DFT results

At the r²SCAN+rVV10 level, orthorhombic O5 Sc2 Sn1 (Pbcn) shows a ρ_calc of 4.93 g/cm³, a decomposition energy (negative if stable) of 122 meV per atom and an E_coh per atom of 6.32 eV/atom.
At the r2SCAN level, triclinic Ba1 Co4 N2 (P1) shows a ΔEf of -0.12 eV/atom.